DFT results

Q: What does HSE12s give for N<sub>C</sub> (site 4 of 8) in MoTa<sub>4</sub>Si<sub>3</sub>C<sub>8</sub> (P3m1) (1/24 substitution)?
A: The density of states within about 0.4 eV of the Fermi energy is 0.360 states/eV per atom.

Task: estimate the hybrid DFT (HSE06) result for Zn<sub>3</sub>MgS<sub>2</sub>Se<sub>2</sub> (Pm).
Answer: mixing enthalpy with respect to Pmn21 Zn<sub>2</sub>SSe and Pmn21 Mg<sub>2</sub>SSe -1.620 meV per atom

Q: What does SOGGA give for a neutral Si-on-Au antisite in Ti4AuSiN2 (P-6m2) (32-atom cell)?
A: The density of states within about 0.4 eV of the Fermi energy is 0.537 states/eV per atom.

Q: What does MACE-MPA-0 (machine-learned potential) give for the (100) surface of SrYGa4 (I-4m2) (6.3 Å film)?
A: The surface energy is 0.94 J/m^2.

Task: estimate the DFT (r2SCAN) result for Cu<sub>2</sub>La<sub>2</sub>O<sub>5</sub> (C2/m).
Answer: unit-cell parameter a 13.10 Å, b 4.038 Å, c lattice constant 5.089 Å, mass density 6.378 g/cm3, mean distance to the closest neighbouring atom 2.023 Å and lattice angle β of the conventional cell 110.3 °

Q: What does DFT (r2SCAN) give for GaInTi<sub>4</sub> (110) (C2/m) (film 11.4 angstroms in thickness)?
A: The WF is 3.26 eV.

Q: What does DFT (PBEsol) give for Pb<sub>Al</sub> in Al<sub>2</sub>Ir<sub>3</sub>Mn (P4/mmm) (1/8 substitution) (remark: doubtful)?
A: The energy of substitution is 4.45 eV.

Task: estimate the SevenNet-l3i5+D3(BJ) (machine-learned potential) result for an isolated sheet of Mo<sub>2</sub>S<sub>3</sub>Te (C2/m) (N = 2 layers).
Answer: energy of cleavage 0.47 J/m^2

Task: estimate the hybrid DFT (HSE06) result for As<sub>N</sub> (next to 3 Ga and 1 In) in AlGa<sub>3</sub>In<sub>4</sub>N<sub>8</sub> (Cmm2) (1/16 substitution).
Answer: energy of substitution 1.97 eV

Q: What does HISS give for GaRh<sub>2</sub>YSi (100) (P4/nmm) (film 8.1 angstroms in thickness)?
A: The WF is 4.06 eV.

Q: What does r2SCAN+rVV10 give for Zr<sub>Fe</sub> in L12 Pt<sub>3</sub>Fe (1/8 substitution) (remark: not the ground state)?
A: The density of states within about 0.4 eV of the Fermi energy is 0.717 states/eV per atom, the electron spin polarization in an energy window around E<sub>F</sub> is -28.43 %, the net spin magnetization integrated over the cell is 34.73 Bohr magnetons and the largest on-site spin moment is 3.640 Bohr magnetons.

Q: What does DFT (PBEsol) give for PdCoSi<sub>4</sub> (11-20) (R-3m) (film 7.7 angstroms in thickness)?
A: The density of states within about 0.2 eV of the Fermi energy is 0.412 states/eV per atom.

Q: What does vdW-DF-cx give for CuNiPd (110) (I4mm) (film 7.5 angstroms in thickness)?
A: The net magnetic moment μ is 0.27 μ_B/atom.

Q: What does DFT (r2SCAN) give for MnLiKCl<sub>6</sub> (11-20) (P312) (film 6.2 angstroms in thickness)?
A: The surface energy is 0.25 J/m^2.

Measurements on TeO2 (P41212) find an optical gap of 3.75 eV (α).
Q: What does RS-DDH give for α-TeO2 (P41212)?
A: The computed largest energy gap near the Fermi level is 4.604 eV and the computed gap between the highest occupied and lowest unoccupied levels is 4.604 eV.

Q: What does DFT (r2SCAN) give for Ni<sub>Pt</sub><sup>0</sup> (next to 2 Fe, 6 Ni and 4 Pt) in Ni<sub>2</sub>Pt<sub>3</sub>Fe (Cmmm) (cell size N<sub>atoms</sub> = 36)?
A: The density of states within about 0.4 eV of the Fermi energy is 0.787 states/eV per atom, the electron spin polarization in an energy window around E<sub>F</sub> is -59.53 %, the net spin magnetization integrated over the cell is 38.36 Bohr magnetons and the largest on-site spin moment is 3.437 Bohr magnetons.

Task: estimate the hybrid DFT (HSE06) result for Se<sub>N</sub> (next to 2 Ti and 2 Zr) in Ti<sub>2</sub>ZrN<sub>4</sub> (Cmcm) (1/24 substitution) (remark: doubtful: it includes the strain energy of another functional's geometry).
Answer: energy of substitution 2.19 eV

Task: estimate the PET-MAD-S 1.6 (machine-learned potential) result for Rh2Pd (I4/mmm).
Answer: formation energy per atom 0.03 eV/atom

Q: What does DFT (PBEsol) give for V<sub>Al</sub><sup>0</sup> (8-fold site) in Al<sub>3</sub>MoSc<sub>4</sub> (I4/mmm) (32-atom cell, chemical potentials of the pure elements)?
A: The ΔE<sub>f</sub> is 2.18 eV.

Q: What does DFT (r2SCAN) give for In substituting for Si in β-Si3N4 (P63/m) (1 in 12) (remark: doubtful: the moment doesn't fit the electron count, so bands are partly filled on this k-mesh)?
A: The net spin magnetization integrated over the cell is 0.722 Bohr magnetons and the largest on-site spin moment is 0.166 Bohr magnetons.

Q: What does sX-LDA give for CdMgSSe (Pmn2<sub>1</sub>)?
A: The computed energy gap is 2.02 eV.

Task: estimate the PET-OMat-S+D3(BJ) (machine-learned potential) result for V<sub>2</sub>SeS<sub>3</sub>N<sub>6</sub>Cl<sub>4</sub> (P1).
Answer: arithmetic mean of the Voigt and Reuss shear moduli 7.24 GPa, Hill Young's modulus E<sub>H</sub> 18.28 GPa, frequency of the highest optical mode at Γ in the computed cell 991.1 cm⁻¹, mixing enthalpy with respect to P-1 VS<sub>2</sub>N<sub>3</sub>Cl<sub>2</sub> and P-1 VSe<sub>2</sub>N<sub>3</sub>Cl<sub>2</sub> -2.243 meV per atom and Poisson's ratio (Hill) 0.262

Q: What does HSE12s give for Fe substituting for Ti (site 1 of 2) in HfTi2NbN4 (P4mm) (1 in 8) (remark: doubtful: the k-mesh, or the interpolation on it, may be too coarse)?
A: The net spin magnetization integrated over the cell is 4.296 Bohr magnetons.

Q: What does HISS give for SnCa<sub>2</sub>Te<sub>3</sub> (10-10) (P-3m1) (film 11.6 angstroms in thickness)?
A: The computed energy gap is 1.36 eV.